Calculated properties

Task: estimate the r2SCAN result for triclinic Ba3Mo2As4 [P-1].
Answer: atomic volume 29.6 Å^3/atom

Task: estimate the r²SCAN+rVV10 result for Au2VSb [I4/mcm].
Answer: formation energy per atom 0.12 eV atom⁻¹

Q: What does r²SCAN+rVV10 give for hexagonal InGeSb [P63mc]?
A: The net magnetization is 0.00 μB/atom.

Task: estimate the r²SCAN+U result for monoclinic KFeSiO4 [Cc].
Answer: net magnetization 0.00 μB/atom